Computed values

P-4m2 InAlP₂ with 6.8×10²⁰ Be atoms/cm³ occupying 6.25% of the Al positions, ordered alloy, periodic dopants in charge state q = 0, undoped lattice parameters from r2SCAN, w/o SOC
functional: TASK on r²SCAN geometries
remark: not checked against measurements
Fermi level below the valence band edge (undoped host with as many holes in rigid bands): 0.220 eV
density of states at the Fermi level (undoped host with as many holes in rigid bands): 6.5e+21 per eV per cm³

AlAs (F-43m) at a substitutional Si doping level of 6.8×10²⁰ cm⁻³ (As-site dopant fraction x = 3.12%), periodically repeated neutral dopants, lattice constants fixed at the undoped r2SCAN values, no SOC
functional: TASK on r²SCAN geometries
remark: not checked against measurements
Fermi level below the valence band edge (undoped host with as many holes in rigid bands): 0.145 eV
density of states at the Fermi level (undoped host with as many holes in rigid bands): 6.9e+21 per eV per cm³

InAlP2 (P-4m2) with Mg on 3.12% of the Al sites (3.4×10²⁰ cm⁻³), ordered alloy, periodic array of neutral dopants, at the undoped r2SCAN lattice, no spin-orbit coupling
functional: LAK on r²SCAN geometries
remark: not checked against measurements
Fermi level below the valence band edge (undoped host with as many holes in jellium): 0.141 eV

InSb (F-43m) at a substitutional Mg doping level of 9.0×10²⁰ cm⁻³ (In-site dopant fraction x = 6.25%), ordered doping with neutral centers, lattice parameters constrained to undoped r2SCAN+rVV10 values, excluding spin-orbit coupling
functional: HSE06 on r²SCAN geometries
remark: not checked against measurements
Fermi level below the valence band edge (undoped host with as many holes in rigid bands): 0.313 eV
density of states at the Fermi level (undoped host with as many holes in rigid bands): 4.7e+21 per eV per cm³